First-principles data

Within LC-ωPBE-D3(BJ)/SMD//B3LYP-D4, Si–N bond cleavage by HF together with H3O⁺ in the silicon nitride cluster model Si(NHSiH3)2(NH2)-NH2 in aqueous solution (3 additional explicit water molecules, 1 M preassociated etchant, alternative associative pathway, not the lowest path found) (remark: this method missed its lab check; ωB97M-V's Si-N barriers are far below those from measured etch rates) is found to have a ΔG‡ at 25 °C (maximum rise in G from the reactants or any prior minimum) of 48.2 kJ mol⁻¹.
Si-Si bond cleavage in SiH2(OH)-SiH2F (a cluster model of silicon) by OH⁻ in aqueous solution (microsolvated by 3 extra waters, 1 mol/L etchant, associative route) was studied in DLPNO-CCSD(T)/CBS//B3LYP-D4 plus ωB97M-V/SMD solvation (remark: this method missed its lab check), where its ΔG‡ at 25 °C (maximum rise in G from the reactants or any prior minimum) equals 50.7 kJ mol⁻¹ and its common logarithm of the transition-state theory (TST) rate per bond per second in 1 molar etchant at 25 °C equals 3.9.
Within PBE0-D3(BJ)/SMD//B3LYP-D4, the cleavage of the Si–N bond by H3PO4 in water for the Si(OH)3-NHBH2 cluster model of SiBN (associative alternative to the lowest reaction path identified, at 1 M etchant with 3 more explicit waters) (remark: this method missed its lab check; ωB97M-V's Si-N barriers are far below those from measured etch rates) is found to have a ΔG‡ at 25 °C (maximum rise in G from the reactants or any prior minimum) of 97.8 kJ mol⁻¹.
the aqueous cleavage of the Si-O bond of Si(OH)2-O in the ring Si(OH)2O(SiH2O) (a cluster model of strained SiO2) by HF with H3O⁺ (3 further explicit waters, etchant at 1 mol/L, its parts already together, associative path) was studied in DLPNO-CCSD(T)/CBS//B3LYP-D4 plus ωB97M-V/SMD solvation (remark: this method missed its lab check), where its ΔG‡ at 25 °C (maximum rise in G from the reactants or any prior minimum) equals 42.4 kJ mol⁻¹ and its common logarithm of the transition-state theory (TST) rate per bond per second with 1 molar pre-associated etchant at 25 °C equals 5.4.
the aqueous cleavage of the Ge-Si bond of GeH(OH)2-SiH3 (a cluster model of SiGe) by HF2⁻ (3 further explicit waters, etchant at 1 mol/L, direct path with no adduct) was studied in LC-ωPBE-D3(BJ)/SMD//B3LYP-D4 (remark: this method missed its lab check; ωB97M-V's barriers for Ge and SiGe are far above those from measured etch rates), where its ΔG‡ at 25 °C (maximum rise in G from the reactants or any prior minimum) equals 162.6 kJ mol⁻¹ and its common logarithm of the transition-state theory (TST) rate per bond per second in 1 molar etchant at 25 °C equals -15.7.
Within LC-ωPBE-D3(BJ)/SMD//B3LYP-D4, the aqueous cleavage of the Si-O bond of Si(OSiH3)(OH)F-OSiH3 (a cluster model of SiO2) by OH⁻ (3 further explicit waters, etchant at 1 mol/L, associative path) (remark: this method missed its lab check) is found to have a ΔG‡ at 25 °C (maximum rise in G from the reactants or any prior minimum) of 64.2 kJ mol⁻¹ and a common logarithm of the transition-state theory (TST) rate per bond per second in 1 molar etchant at 25 °C of 1.5.
the aqueous-phase reaction of HF with SiH2(OH)-SiH2SiH3 (Si cluster model) that breaks the Si-Si bond (microsolvated by 3 extra waters, 1 mol/L etchant, associative route) was studied in DLPNO-CCSD(T)/CBS//B3LYP-D4 plus ωB97M-V/SMD solvation (remark: this method missed its lab check), where its ΔG‡ at 25 °C (maximum rise in G from the reactants or any prior minimum) equals 86.7 kJ mol⁻¹ and its common logarithm of the transition-state theory (TST) rate per bond per second in 1 molar etchant at 25 °C equals -2.4.
Si–N bond scission by aqueous HF/HCl in the SiN_x model cluster Si(OH)3-N(SiH3)2 (3 extra explicit H2O, [preassociated etchant] = 1 M, associative mechanism) was studied in ωB97M-V/SMD//B3LYP-D4 (remark: this method missed its lab check; ωB97M-V's Si-N barriers are far below those from measured etch rates), where its ΔG‡ at 25 °C (maximum rise in G from the reactants or any prior minimum) equals 50.0 kJ mol⁻¹ and its common logarithm of the transition-state theory (TST) rate per bond per second with 1 molar pre-associated etchant at 25 °C equals 4.0.
the aqueous cleavage of the Si-O bond of Si(OH)3-OPO(OH)2 (a cluster model of phosphosilicate glass) by water (3 further explicit waters, in pure water, associative path) was studied in ωB97M-V/C-PCM//B3LYP-D4 (remark: this method missed its lab check), where its ΔG‡ at 25 °C (maximum rise in G from the reactants or any prior minimum) equals 50.6 kJ mol⁻¹ and its log₁₀(k_TST/s⁻¹) per bond (pure H₂O, 25 °C) equals 3.9.
the attack of HF2⁻ in water that breaks the Si-Si bond of Si(OSiH3)(SiH3)2-SiH3 (a model cluster for native-oxide-covered silicon) (explicit solvation by 3 further H2O, 1 mol dm⁻³ etchant, direct mechanism involving no adduct, as an alternative to the lowest route found) was studied in PBE0-D3(BJ)/SMD//B3LYP-D4 (remark: this method missed its lab check), where its ΔG‡ at 25 °C (maximum rise in G from the reactants or any prior minimum) equals 111.3 kJ mol⁻¹.
the aqueous cleavage of the Si-H bond of Si(SiH3)(NH2)(OH)-H (a cluster model of silicon with nitrogen) by water (associative reaction in pure water with 3 more waters included explicitly) was studied in PBE0-D3(BJ)/SMD//B3LYP-D4 (remark: this method missed its lab check; probably overstates the barrier, as another protonated group would leave first), where its ΔG‡ at 25 °C (maximum rise in G from the reactants or any prior minimum) equals 75.0 kJ mol⁻¹ and its log₁₀(k_TST/s⁻¹) per bond (pure H₂O, 25 °C) equals -0.4.
Si-Ge bond oxidation in SiGe (modeled as a Si(SiH3)2(OH)-GeH3 cluster) by peracetic acid (PAA) in aqueous solution (microsolvated by 3 additional H2O, c(etchant) = 1 mol/L, oxidation in multiple steps) was studied in ωB97M-V/SMD//B3LYP-D4 (remark: this method missed its lab check; ωB97M-V's barriers for Ge and SiGe are far above those from measured etch rates), where its ΔG‡ at 25 °C (maximum rise in G from the reactants or any prior minimum) equals 88.1 kJ mol⁻¹, its common logarithm of the transition-state theory (TST) rate per bond per second in 1 molar etchant at 25 °C equals -2.6 and its log_10 of the second-order transition-state theory rate constant per bond in M⁻¹ s⁻¹ (25 °C, dilute limit) equals -2.6.
the aqueous cleavage of the Si-F bond of Si(SiH3)3-F (a cluster model of silicon after a halogen's etch) by NH3 (3 further explicit waters, etchant at 1 mol/L, associative path) was studied in ωB97M-V/SMD//B3LYP-D4 (remark: this method missed its lab check), where its ΔG‡ at 25 °C (maximum rise in G from the reactants or any prior minimum) equals 76.2 kJ mol⁻¹, its common logarithm of the transition-state theory (TST) rate per bond per second in 1 molar etchant at 25 °C equals -0.6 and its log_10 of the second-order transition-state theory rate constant per bond in M⁻¹ s⁻¹ (25 °C, dilute limit) equals -0.6.
OH⁻-induced rupture of the Si–C bond of SiF3-CH2SiH3 (a molecular model of SiC or SiCO) in aqueous media (microsolvated by 3 extra waters, 1 mol/L etchant, associative route) was studied in r2SCAN-D4/SMD//B3LYP-D4 (remark: this method missed its lab check), where its ΔG‡ at 25 °C (maximum rise in G from the reactants or any prior minimum) equals 121.4 kJ mol⁻¹ and its common logarithm of the transition-state theory (TST) rate per bond per second in 1 molar etchant at 25 °C equals -8.5.
Si–O bond cleavage in Si(OSiH3)(OH)2-OSiH3 (SiO2 cluster model) by HF with HCl in aqueous solution (3 additional explicit water molecules, 1 M preassociated etchant, alternative associative pathway, not the lowest path found) was studied in LC-ωPBE-D3(BJ)/SMD//B3LYP-D4 (remark: this method missed its lab check), where its ΔG‡ at 25 °C (maximum rise in G from the reactants or any prior minimum) equals 68.1 kJ mol⁻¹.
Within ωB97M-V/SMD//B3LYP-D4, the aqueous cleavage of the Ge-S bond of Ge(OH)3-SGeH3 (a cluster model of sulfur-passivated germanium) by water (alternative associative route rather than the lowest found, in neat water with 3 additional explicit waters) (remark: this method missed its lab check) is found to have a ΔG‡ at 25 °C (maximum rise in G from the reactants or any prior minimum) of 91.4 kJ mol⁻¹.
the aqueous cleavage of the Si-O bond of SiF3-OSiF3 (a cluster model of SiO2) by acid hydrolysis with H3O⁺ (3 further explicit waters, etchant at 1 mol/L, an alternative to the lowest path found, associative path) was studied in ωB97M-V/C-PCM//B3LYP-D4 (remark: this method missed its lab check; the vibrations don't confirm a saddle; probably too high, as the hydronium must stay beside the bond), where its ΔG‡ at 25 °C (maximum rise in G from the reactants or any prior minimum) equals 99.5 kJ mol⁻¹.
Si–N bond cleavage by HF together with H3O⁺ in the silicon nitride cluster model Si(NH2)2(OH)-NH2 in aqueous solution (3 additional explicit water molecules, 1 M preassociated etchant, alternative associative pathway, not the lowest path found) was studied in ωB97M-V/C-PCM//B3LYP-D4 (remark: this method missed its lab check; ωB97M-V's Si-N barriers are far below those from measured etch rates), where its ΔG‡ at 25 °C (maximum rise in G from the reactants or any prior minimum) equals 63.1 kJ mol⁻¹.
Within ωB97M-V/SMD//B3LYP-D4, the aqueous cleavage of the Sn-O bond of Sn(OH)3-OGa(OH)2(H2O) (a cluster model of an oxide of In, Ga, Zn or Sn, such as IGZO or ITO) by HCl (3 further explicit waters, etchant at 1 mol/L, its parts already together, an alternative to the lowest path found, a path on which the metal first binds the new group) (remark: this method missed its lab check; the metal has fewer neighbors than in many solids, so may react far more easily than its film; the metal may hold too few waters; ωB97M-V's barriers on metals are below measured ones; forms with a further bridge, which can be much lower, were left out) is found to have a ΔG‡ at 25 °C (maximum rise in G from the reactants or any prior minimum) of 51.8 kJ mol⁻¹.
Within PBE0-D3(BJ)/SMD//B3LYP-D4, the aqueous cleavage of the Si-N bond of Si(OH)3-N(SiH3)2 (a cluster model of silicon nitride) by HO2⁻ (keeping its O-O bond) (3 further explicit waters, etchant at 1 mol/L, associative path) (remark: this method missed its lab check; ωB97M-V's Si-N barriers are far below those from measured etch rates) is found to have a ΔG‡ at 25 °C (maximum rise in G from the reactants or any prior minimum) of 76.8 kJ mol⁻¹ and a common logarithm of the transition-state theory (TST) rate per bond per second in 1 molar etchant at 25 °C of -0.7.
aqueous-phase splitting by the HF2⁻ ion of the In–N linkage in the [In(OH)3–NH2]⁻ cluster representing InN at high pH (with 3 extra explicit water molecules and 1 M etchant, route where the new group first attaches to the metal) was studied in LC-ωPBE-D3(BJ)/SMD//B3LYP-D4 (remark: this method missed its lab check; continuum solvation is poor at so high a charge; the metal has fewer neighbors than in many solids, so may react far more easily than its film; the metal may hold too few waters; ωB97M-V's barriers on metals are below measured ones), where its ΔG‡ at 25 °C (maximum rise in G from the reactants or any prior minimum) equals 31.4 kJ mol⁻¹ and its common logarithm of the transition-state theory (TST) rate per bond per second in 1 molar etchant at 25 °C equals 7.3.
the aqueous cleavage of the B-O bond of B(OH)2-OPO(OH)2 (a cluster model of borophosphosilicate glass) by HF (microsolvated by 3 extra waters, 1 mol/L etchant, associative route) was studied in ωB97M-V/SMD//B3LYP-D4 (remark: this method missed its lab check), where its ΔG‡ at 25 °C (maximum rise in G from the reactants or any prior minimum) equals 30.9 kJ mol⁻¹, its common logarithm of the transition-state theory (TST) rate per bond per second in 1 molar etchant at 25 °C equals 7.4 and its log_10 of the second-order transition-state theory rate constant per bond in M⁻¹ s⁻¹ (25 °C, dilute limit) equals 7.9.
Within PBE0-D3(BJ)/SMD//B3LYP-D4, Ge-H bond scission by HF in Ge(GeH3)F2-H (a Ge model cluster) in water (microsolvated by 3 extra waters, 1 mol/L etchant, associative route) (remark: this method missed its lab check; ωB97M-V's barriers for Ge and SiGe are far above those from measured etch rates) is found to have a ΔG‡ at 25 °C (maximum rise in G from the reactants or any prior minimum) of 109.8 kJ mol⁻¹ and a common logarithm of the transition-state theory (TST) rate per bond per second in 1 molar etchant at 25 °C of -6.4.
the aqueous cleavage of the Hf-O bond of Hf(OH)3-OAl(OH)2(H2O) (a cluster model of doped or mixed HfO2) by OH⁻ (hydrolysis reaction, 3 additional explicit waters, etchant concentration 1 mol/L) was studied in PBE0-D3(BJ)/SMD//B3LYP-D4 (remark: this method missed its lab check; the metal has fewer neighbors than in many solids, so may react far more easily than its film; the metal may hold too few waters; ωB97M-V's barriers on metals are below measured ones; forms with a further bridge, which can be much lower, were left out), where its ΔG‡ at 25 °C (maximum rise in G from the reactants or any prior minimum) equals 38.5 kJ mol⁻¹ and its common logarithm of the transition-state theory (TST) rate per bond per second in 1 molar etchant at 25 °C equals 6.1.